Computed values

GFN1-xTB (tight binding) run on InGaN2 (space group P3m1), +1% biaxial strain in the (0001) plane finished: lowest optical phonon at the zone centre (negative if imaginary) = 78.72 cm⁻¹
rev-vdW-DF2 run on Mg2AgZn (space group Fm-3m) (remark: doubtful) finished: lowest optical phonon at the zone centre (negative if imaginary) = 85.67 cm⁻¹
MACE-MPA-0 (machine-learned potential) run on CrW₂CN₂ (space group Imm2) (remark: not the ground state) finished: lowest optical phonon at the zone centre (negative if imaginary) = -214.2 cm⁻¹
MACE-MPA-0 (machine-learned potential) run on In2GaAlO6 (space group P-6m2), +1% biaxial strain in the (0001) plane finished: lowest optical phonon at the zone centre (negative if imaginary) = 86.81 cm⁻¹
LDA run on AlGaP2 (space group P-4m2) finished: lowest optical phonon at the zone centre (negative if imaginary) = 117.5 cm⁻¹
GGA-PBE run on Li₂PdO₂ (space group Immm), +3% isotropic strain within the (100) plane finished: lowest optical phonon at the zone centre (negative if imaginary) = 211.2 cm⁻¹, mean electronic relative permittivity = 5.215
GFN1-xTB (tight binding) run on Ge₉Si (space group R3m) finished: lowest optical phonon at the zone centre (negative if imaginary) = 38.46 cm⁻¹
GGA-PBEsol run on Ba₃SrTe₄ (space group Pm3̄m), -2% uniaxial deformation along [110] finished: lowest optical phonon at the zone centre (negative if imaginary) = 39.09 cm⁻¹, mean electronic relative permittivity = 6.301, long-wavelength refractive index (mean over directions) = 2.510